Simulation summary

Q: What does HSE06 give for monoclinic barium lutetium indium oxide (Ba2LuInO5) (space group Cm)?
A: The mean separation ⟨d⟩ between lutetium and its 5 closest neighbors is 2.180 Å and the mean separation ⟨d⟩ between indium and its 5 closest neighbors is 2.153 Å.